First-principles data

intermetallic Ir3ZnIn2 (P4/mmm, tetragonal) | r2SCAN | absorptive part ε_2 of the interband dielectric function averaged from 800 to 2500 nm: 23
Ca2CuAl4Ge2 (calcium copper aluminum germanide) (I4/mmm, tetragonal) | r2SCAN | absorptive part ε_2 of the interband dielectric function averaged from 800 to 2500 nm: 12
intermetallic CrMn3 (P-4m2, tetragonal) | r2SCAN | absorptive part ε_2 of the interband dielectric function averaged from 800 to 2500 nm: 32
Y4CO2N (I4/mmm, tetragonal) | r2SCAN | absorptive part ε_2 of the interband dielectric function averaged from 800 to 2500 nm: 4.1